Simulation summary

| crystal | case | functional | remark | E_ads of the molecule (negative = bound) [eV] |
|---|---|---|---|---|
| a-SiO₂ slab with 4.1 surface OH per nm² | (cyclopentadienyl)tris(dimethylamido)hafnium adsorbed on a full inhibitor layer of pivalic acid (bound by tBuCOOH + OH* → C5H9O2* + H2O; 2.8 per nm²), less one molecule per cell,, in-plane cell area 1.45 nm² | optB88-vdW//r²SCAN+rVV10 | not checked against measurements; one patch of a glass that a learned potential made; the slab has a lower form | -1.39 |